Calculations on O vacancy in α-Bi2O2(SeO3) (space group Aem2) (site 4a at 0 0 0.25) with r²SCAN+rVV10 with HSE06 band edges (remark: further charges may be stable) yield a transition level above valence band (+2/0) of 2.68 eV and a transition level below conduction band (+2/0) of 1.38 eV.